Compound & Space group & System & Theory & Remark & Result \\
\hline
bare hexagonal La2O3(0001) & - & ordered monolayer of the sulfonic acid C10H5F17O3S (R-SO3H → RSO3* + H*, R = 1H,1H,2H,2H-perfluorodecyl, H* on a surface anion), 2.99 molecules per nm², 2 per cell & rev-vdW-DF2 & this kind of calculation missed its lab check; such changes were mostly too negative; includes a rearrangement of the surface & change in work function after coating, taken as the vacuum-level step with band bending neglected -0.46 eV \\
monoclinic HfO2 & P21/c & Sn on Hf's site next to interstitial O, charge +1, spin 1/2, about C1 symmetry, nucleus: O with 3 Hf at 2.03 to 2.11 Å, 4.65 Å from the atom with the most spin & PBEsol on HSE06 geometries & - & ¹⁷O A$_{iso}$ -3.10 MHz; ¹⁷O dipolar hyperfine coupling T (A∥ = a$_{iso}$ + 2T) -4.09 MHz; eQV_zz/h at the ¹⁷O nucleus -0.56 MHz; net spin within the atom's Voronoi cell 0.025 electrons \\
clean Ir(111) & - & ordered monolayer of the phosphonic acid C7H9O3P (R-PO(OH)2 → RPO3H* + ½ H2, R = benzyl) & BEEF-vdW on rev-vdW-DF2 geometries & not checked against measurements; a thicker slab probably binds a little more strongly; a small difference, which magnifies errors & ΔE per added molecule (3.93 → 4.49 molecules/nm², ΔE < 0 favorable) 1.1 eV; ΔE per added molecule (4.49 → 5.24 molecules/nm², ΔE < 0 favorable) 1.0 eV \\
α-alumina & R$\bar{3}$c, rhombohedral & La–Y complex (La$_\text{Al}$–Y$_\text{Al}$), charge +1, spin 1/2, about C1 symmetry, nucleus: Al with 6 O at 1.79 to 2.01 Å, 1.97 Å from the atom with the most spin & HSE06 & - & e²qQ/h of ²⁷Al 4.30 MHz; asymmetry parameter η 0.63; net spin within the atom's Voronoi cell -0.008 electrons; local s-channel spin population (PAW-sphere projection) -0.002 electrons; site-projected net spin of p character (PAW sphere) -0.003 electrons; atomic d spin population ρ$_{d}$ (PAW sphere) -0.002 electrons \\
an In vacancy with added H near the interface of amorphous HfO2 on amorphous In2O3 & - & 3.0 Å into the amorphous In2O3 from interface 1 & r2SCAN & one site in one model; includes a wider rearrangement of the stack; its depth differs with its charge; not checked against measurements & binding energy of H relative to a free H atom (positive if bound), charge state +1 before and after binding 4.04 eV \\
SiMe4 adsorbed on bare TiN(111), ending in Ti & - & coverage 1.08 per nm², intact & r2SCAN+rVV10 & the slab's magnetism is unchecked; the slab's magnetism is probably much exaggerated; at best metastable, as a reacted form is lower in r2SCAN+rVV10 & E$_{def}$(surface) 0.01 eV; molecular deformation energy on adsorption 0.48 eV; interaction energy of the deformed adsorbate and surface -1.21 eV; non-local dispersion part of the adsorption energy -0.44 eV \\
Si(110) with adsorbed H covering the rest of the surface & - & band of the antisymmetric Ge-H stretch of GeH3 bonded to Si (2 modes per cell) at the reacting site after the step Ge2H6(g) → GeH3* + GeH3* (at two top atoms that face each other across a trough (bare Si and bare Si)), 1.3 nm² cell & r2SCAN+rVV10 & the product may have lower forms & d$_{avg}$ of the bonds involved in the stretching mode 1.525 Å; bond-projected interatomic force constant in Cartesian coordinates 16.0 eV/Å² \\
decomposition of CH$_{2}$OH* into CHOH* and H* over Si/Ti-terminated TiSi$_{2}$(131) in the C54 phase (lattice constants ordered a < b < c) & - & - & harmonic transition-state theory on rev-vdW-DF2 & this method missed its lab check on barriers & log10(k$_{f}$/s⁻¹) at 200 °C 4.6; log10(k$_{f}$/s⁻¹) at 300 °C 6.0; log10(k$_{f}$/s⁻¹) at 400 °C 7.0; log10 of the backward rate constant in site⁻¹ s⁻¹ at 300 °C and unit coverages 7.3 \\
CuCl(110) slab & - & ligand transfer Cl* + Ga(CH3)3 → CH3* + GaCl(CH3)2, which hands CH3 to a top Cu atom (originally bonded to 3 Cl), 1.60 nm² cell & transition-state theory on ωB97M-V//r2SCAN+rVV10 & r2SCAN+rVV10 missed its lab check on barriers; a higher saddle may lie on the way; a lower path may exist; other bonds change too; the products lie above the transition state; the whole slab distorted, so it may not be the real surface & log10 of the surface reaction rate constant in s⁻¹ at 150 °C, from the adsorbed state -3.7; log10 of the surface reaction rate constant in s⁻¹ at 250 °C, from the adsorbed state -0.8; log10 of the surface reaction rate constant in s⁻¹ at 350 °C, from the adsorbed state 1.2 \\
the first intermediate in the aqueous cleavage of the Zr-O bond of Zr(OH)3-OZr(OH)3 (a cluster model of ZrO2) by H3PO4 & - & 4 further explicit waters, etchant at 1 mol/L, a path on which the metal first binds the new group; at this point: with the bond whole and a new group other than water on the metal & ωB97M-V/SMD//B3LYP-D4 & - & Wiberg bond index of the Zr–O bond to the leaving group 0.48; central Zr atomic charge (IAO) 1.76 e; net atomic charge of the leaving O from IAO population analysis -0.83 e \\
5-atom antimony nucleus on the surface of monolayer MoTe$_{2}$ & - & unreacted with the surface & PBEsol & the same calculation in r2SCAN+rVV10 missed its lab check & energy of the heaped or upright form relative to the flat-lying form -0.94 eV \\
Si–O bond cleavage in Si(OH)$_{2}$F-OSi(OH)$_{3}$ (a cluster model of SiO$_{2}$) by H$_{3}$PO$_{4}$ in aqueous solution & - & no further explicit waters, etchant at 1 mol/L, associative path & ωB97M-V/SMD//B3LYP-D4 & this method missed its lab check & electronic energy ΔE of the product complex referenced to the free reactants -40.1 kJ/mol \\
the reaction CH3CH2I* → CH3CHI* + H* on Ru(0001) precovered with 11.8 F per nm² & - & 1.02 nm² cell & r2SCAN+rVV10//rev-vdW-DF2 & the same calculation in rev-vdW-DF2 missed its lab check on clean surfaces' barriers; the barrier may be far too high, as the path may not begin at the reactant's lowest pose; the clean surface's value is doubtful & coverage-induced shift of the transition-state energy from its clean-surface value, both relative to the gas phase 1.73 eV \\
clean InP (110) facet & - & reaction Zn(CH3)2(g) → ZnCH3* + CH3* (dissociative adsorption; ZnCH3 goes to the P atom and CH3 to the In atom) at two top atoms that face each other across a trough (bare In and bare P), 1.47 nm² cell & r2SCAN+rVV10 & - & ΔE$_{ZPE}$ of the intrinsic activation barrier (adsorbed state → TS) 0.00 eV; ΔZPE of the transition state relative to the separated reactants 0.01 eV; ZPE correction to the adsorption energy of the unreacted adsorbed state 0.01 eV; ZPE correction to the reaction energy, separated reactants → product 0.04 eV \\
near-interface O interstitial at Al$_{2}$O$_{3}$ on Al$_{0.25}$Ga$_{0.75}$N(0001) & - & 5.9 Å into the Al0.25Ga0.75N from interface 1, the Ga face, (0001), of Al0.25Ga0.75N against Al2O3, bonded to 1 Al + 3 Ga at charge +2, bonded to 1 Al + 2 Ga at charge -2 & TASK & one site in one model; includes a wider rearrangement of the stack; the defect moves or rebonds away from this site; the same calculation in HSE06 missed its lab check & effective electron correlation energy, U_eff, of the defect in charge state +1 -0.12 eV; effective electron correlation energy, U_eff, of the defect in charge state 0 1.88 eV \\
bixbyite indium oxide & - & Au at the In position (Au$_\text{In}$), S6-symmetric In site, neutral & HSE06 & - & distance between Au and its 4 nearest O neighbours 2.03 Å; k$_{stretch}$(Au–O) for the 4 nearest O atoms 11.0 eV/Å²; Au–O distance (5th to 6th nearest O atoms) 2.60 Å; Au–O stretching force constant for the 5th to 6th nearest O atoms 1.0 eV/Å² \\
non-crystalline Ga-Zn oxide of metal composition Ga:Zn = 2:1 & - & Ga atom (bonded to 4 O; 3.52 Å from the defect) at interstitial H (charge -1; as H on metal; nearest metals Ga at 1.6 Å, Ga at 2.5 Å, Zn at 2.6 Å, Ga at 2.9 Å and Ga at 3.1 Å) & r2SCAN & not checked against measurements; a learned potential made the glass; usually not the lowest form at this charge; without the cell's charged background, about 0.2 eV higher per unit of positive charge; with the core hole its sign may differ & initial-state chemical shift of the Ga 1s binding energy from its mean in the defect-free film -0.12 eV; Ga 1s binding energy shift without final-state effects, relative to the same atom in the absence of the defect -0.31 eV \\
Al$_{3}$InP$_{4}$ & P$\bar{4}$3m, cubic & Ba at the In position (Ba$_\text{In}$), an ordered alloy & DD-RSH-CAM & - & nearest-neighbor Ba-P distance (charge state +1) 2.89 Å; distance of the Ba atom from the lattice site, charge +1 0.83 Å; nearest-neighbor Ba-P distance (charge state 0) 2.86 Å; distance of the Ba atom from the lattice site, charge 0 0.47 Å; nearest-neighbor Ba-P distance (charge state -1) 2.88 Å; distance of the Ba atom from the lattice site, charge -1 0.13 Å \\
α-quartz SiO2 & P3221 & Ga on Si's site next to Ga on Si's site, charge -1, spin 1/2, about C1 symmetry, nucleus: O with 1 Si at 1.59 Å and 1 Ga at 1.78 Å, 2.84 Å from the atom with the most spin & r2SCAN on HSE06 geometries & - & eQV_zz/h at the ¹⁷O nucleus -4.50 MHz; net spin within the atom's Voronoi cell 0.033 electrons \\
8-formula-unit SrZrO$_{3}$ perovskite supercell with 1 Al substituted for Zr and 1 F for O & - & lowest arrangement found, stress-free, space group P1 & r2SCAN+rVV10 & not checked against measurements & maximum oxygen offset with respect to its site in the ideal structure 0.52 Å; maximum fluorine offset with respect to its site in the ideal structure 0.27 Å \\
clean Pd(111) & - & Hf atom (bonded to 4 Cl, and to 3 Pd of the surface) of intact adsorbed HfCl4, coverage 0.95 per nm² & r2SCAN+rVV10 & - & shortest Hf–Cl bond length 2.35 Å; d$_{max}$(Hf–Cl) 2.47 Å; d(Hf–Pd_surf) 2.78 Å; Δz above the uppermost heavy atom of the adsorbate-free surface 2.3 Å \\
boron nitride (BN) & F$\bar{4}$3m, cubic & Be–Mg complex (Be$_\text{B}$–Mg$_\text{B}$), in its lowest form at each charge & HSE06 & not checked against measurements & (0/-1) charge transition level above the VBM at -1.5% hydrostatic volume change 0.543 eV; (0/-1) charge transition level above the VBM at +1.5% hydrostatic volume change 0.522 eV; charge transition level ε(0/-1) relative to the VBM at -2% biaxial strain in the (001) plane, most favorable defect orientation 0.497 eV; charge transition level ε(0/-1) relative to the VBM at +2% biaxial strain in the (001) plane, most favorable defect orientation 0.380 eV; (0/-1) charge transition level above the VBM at -1% strain under uniaxial stress along [110], most favorable defect orientation 0.473 eV; (0/-1) charge transition level above the VBM at +1% strain under uniaxial stress along [110], most favorable defect orientation 0.489 eV \\
P42/nmc tetragonal Hf$_{0.5}$Zr$_{0.5}$O$_{2}$, Tm on 12.5% of cation sites, compensating O vacancies on 3.12% of O sites & - & stress-free, one quasi-random Hf14Zr14Tm4O62 cell & r2SCAN & the same calculation in r2SCAN+rVV10 missed its lab check & relative energy with respect to the ferroelectric Pca2_1 phase -7.1 meV per formula unit \\
non-crystalline Ga-Zn oxide of metal composition Ga:Zn = 1:1 & - & O atom (bonded to 2 Ga and 1 Zn; 2.73 Å from the defect) at an O vacancy holding one H (charge -1; as H on metal; the missing O was bonded to 2 Ga and 1 Zn; nearest metals Ga at 1.2 Å, Ga at 1.8 Å, Zn at 2.1 Å, Ga at 3.4 Å and Ga at 3.7 Å) & HSE06 on r2SCAN geometries & such values missed their lab check; a learned potential made the glass; metals trap two of the electrons & C_Q (e²qQ/h) of ¹⁷O 5.54 MHz \\